First-principles data

- Ba3Bi2Se6 in R-3m, no. 166: r2SCAN+rVV10 softest optical mode frequency at q = 0 (negative if unstable) 20.32 1/cm
- TiPd3Au2 in Cmmm, no. 65: EAM (force field) incompressibility 156 GPa
- HfTiSn2C4 in P3m1, no. 156: RPA@r2SCAN formation enthalpy 0.24 eV atom⁻¹
- Cs2CoCl4F2 in I4/mmm: DFT-HSE06 (remark: doubtful: the cell isn't fully relaxed) maximum site-projected spin moment 0.209 μ_B, ΔH_mix relative to Cs2CoF6 (Fm-3m) and Cs2CoCl6 (Fm-3m) 34.06 meV per atom